{"formula": "MgZnS₂", "sg": "I4̄2d, no. 122", "case": "(110) slab, 9.8 Å slab", "xc": "r2SCAN+D4", "γ_surf [J/m2]": 0.71}